DFT results

With r2SCAN + T-matrix and Boltzmann transport, we obtain for Ga-site Sc in alpha-gallium nitride (N_defect = 1E+20 cm-3, zero defect charge) (remark: this method missed its lab check) an average inverse relaxation time for phonon-defect scattering at 1 THz of 0.069 ns⁻¹, an average inverse relaxation time for phonon-defect scattering at 1.5 THz of 0.34 ns⁻¹, an average inverse relaxation time for phonon-defect scattering at 2 THz of 1.1 ns⁻¹, an average inverse relaxation time for phonon-defect scattering at 3 THz of 5.3 ns⁻¹, an average inverse relaxation time for phonon-defect scattering at 4 THz of 18 ns⁻¹ and an average inverse relaxation time for phonon-defect scattering at 6 THz of 11 ns⁻¹.
Calculations on (Na, Al)-codoped w-ZnO with Na on 16.7% and Al on 16.7% of cation sites (zero stress, single Zn₃₂Na₈Al₈O₄₈ SQS, homogeneous polarization switching via the nonpolar h-BN-like phase) with LDA (remark: not checked against measurements) yield a polarization switching barrier of 64.0 meV per formula unit, a relative energy of the reversed state (initial state = 0, dopants not redistributed) of -4.3 meV per formula unit and a switched charge density along c divided by two (Ps) of 85.1 μC cm⁻².
Calculations on the reaction O-H* + O-AlMeCl* → (O)2AlCl* + CH4 (later ligand exchange; following O-H* + AlMe2Cl → O-AlMeCl* + CH4; the grafted Al is bonded to one O and one OH of the surface) on non-crystalline SiO₂ with 4.1 surface OH per nm² (slab model with a 1.45 nm² lateral cell) with rev-vdW-DF2//r2SCAN+rVV10 (remark: not checked against measurements; one patch of a glass that a learned potential made) yield an overall reaction energy, products separated of 0.07 eV, an E_rxn to the isolated products, best site sampled of -0.23 eV, a ΔE_rxn (adsorbed products, before desorption) of -0.16 eV and a desorption energy of the volatile product of 0.24 eV.
Calculations on the H interstitial at a (101) twin boundary in C54-phase TiSi₂ (areal solute density 1.24 atoms/nm², lattice parameters ordered a < b < c) with r2SCAN (remark: not checked against measurements; the solute's site lies off the boundary plane) yield a segregation energy relative to the equivalent site in bulk TiSi₂ (negative if bound), most stable site of 0.10 eV.
With rev-vdW-DF2, we obtain for MoH2Cp2 adsorbed on Mo(321) a d_min(Mo_ads-Mo_surf) of 2.78 Å, a closest C(ads)–Mo(surf) contact of 2.16 Å, a closest H(ads)–Mo(surf) contact of 1.85 Å, a longest carbon-carbon bond length in the adsorbate of 1.52 Å, a longest Mo–C bond in the adsorbed species of 2.58 Å and a longest Mo–H bond in the adsorbed species of 1.83 Å.
Calculations on interstitial H in amorphous In-Ga-Zn oxide (In:Ga:Zn = 5:1:6) (162-atom sample no. 3) with HISS + transition-state theory with r2SCAN prefactors (remark: a learned potential made the glass; the activation energy is too high, to judge by measurements; the highest saddle's energy is only estimated) yield an activation energy for defect diffusion (charge +1, 100–400 °C) of 1.21 eV and a common logarithm of the pre-exponential diffusion constant D₀ in cm² s⁻¹, charge state +1, 100 to 400 °C of -1.5.
Calculations on Zn(C₂H₅)Cl(a) → ZnCl(a) + C₂H₅(a) on the ruthenium (0001) surface with harmonic transition-state theory on optB88-vdW//rev-vdW-DF2 (remark: the same calculation in rev-vdW-DF2 missed its lab check on barriers; only an estimate, as no saddle converged; a reactant or product has no intact minimum) yield a log10 of the reverse rate constant in s⁻¹ at 300 °C, per site at unit coverages of -3.3.
Calculations on interstitial Mn in 4H-SiC (space group P63mc) with G0W0 from r2SCAN + r2SCAN relaxation energies (remark: a lower state may be missing; less sure for a partly filled d or f shell; the host's gap may be too narrow; not converged with the cell's size; not checked against measurements) yield a (+2/+1) thermodynamic transition level above the valence band edge of 1.01 eV.
Calculations on electron-impact polar dissociation of TiS gas to S⁻ + Ti⁺ with r2SCAN-D4//ωB97X-D3(BJ) (remark: not checked against measurements) yield a thermochemical threshold at 0 K of 9.52 eV.
Calculations on Ta4N3 (space group I4/mmm) (an ordered alloy) with optB86b-vdW on r2SCAN geometries yield a heat of formation of -1.1 eV per atom.
Calculations on pentakis(dimethylamido)tantalum adsorbed on a full inhibitor layer of butanethiol (bound by BuSH → C4H9* + S* + ½ H2; 2.7 per nm²), less one molecule per cell, on bare W(110) (1.48 nm² cell) with optB88-vdW//r2SCAN+rVV10 (remark: not checked against measurements; the inhibitors move aside, over an unknown barrier) yield an energy change on adsorption of the intact molecule (negative if bound) of -1.45 eV.
With HSE06, we obtain for missing oxygen atom in amorphous In-Ga oxide with an In-to-Ga atomic ratio of 1:1 (mean of 8 O sites, each with 1 In + 2 Ga nearest neighbours) (remark: a learned potential made the glass; not checked against measurements; the RPA puts such levels lower in energy; some of its traps are shallow in r2SCAN, and may ionise in a larger cell) a (+2/0) level depth below EC, both charge states fixed at one site of -0.11 eV.
Calculations on an In atom (bonded to 6 O at 2.09 to 2.25 Å) in amorphous In₂O₃ (a-In₂O₃) (no defects, quench #3) with r2SCAN with semicore states (remark: such values missed their lab check, which had only other elements; a learned potential made the glass; the sign means little, as η is near 1) yield a ¹¹⁵In C_Q of 242 MHz.
Calculations on antipolar o-HfO₂ (Pbca) with Sn substituted at 18.8% of the cation sites (0 GPa, Hf₂₆Sn₆O₆₄ quasirandom supercell, single configuration) with HSE06 on r2SCAN+rVV10 geometries (remark: not checked against measurements) yield a top of the occupied states relative to that of the polar Pca2_1 phase, anion-aligned of -0.11 eV and a ΔEC relative to the polar Pca21 phase (aligned at the anions) of -0.10 eV.
Calculations on formation of the NH₂⁺ fragment ion via e⁻ + Te(NH₂) → Te + NH₂⁺ + 2e⁻ in the gas phase with PBE0-D3(BJ)//ωB97X-D3(BJ) (remark: not checked against measurements) yield a thermochemical threshold at 0 K of 13.36 eV.
Calculations on an O atom (bonded to 3 In and 1 Zn; to 2 In and 1 Zn without the defect; 3.03 Å from the defect) at an O vacancy (charge +2; the missing O was bonded to 3 In and 1 Zn; nearest metals In at 2.4 Å, In at 2.6 Å, Zn at 2.6 Å, In at 2.7 Å and In at 3.3 Å) in amorphous In-Ga-Zn oxide (In:Ga:Zn = 4:1:1) with r2SCAN (remark: not checked against measurements; a learned potential made the glass; without the cell's charged background, about 0.2 eV higher per unit of positive charge; with the core hole its sign may differ) yield an O 1s XPS binding energy shift (initial-state approximation) referenced to the mean of all O sites in the defect-free film of 0.05 eV and an O 1s binding energy shift in the initial-state approximation, relative to the same atom without the defect of 0.50 eV.